PBEsol gives Ni_{Mn} in AsBiCaMn [I-4m2, #119] (+3% biaxial strain in the (001) plane (indexed on the ordered cell), 1 in 10) (remark: doubtful: the moment doesn't fit the electron count, so bands are partly filled on this k-mesh) a total spin moment ms of the cell of 2.483 μ_B and a largest on-site spin moment of 3.289 μ_B.
PBE+D3(BJ) gives CaClF [P6_3/mmc, #194] a calculated energy band gap of 5.63 eV.
WC gives the (10-10) surface of w-BN [P63mc] (6.6 Å film) an ionization energy of 5.76 eV.
PBEsol predicts that Au3Cu4InSn4 [P4mm, #99] has an electronic density of states near the Fermi level (within about 0.4 eV) of 0.332 states/eV per atom.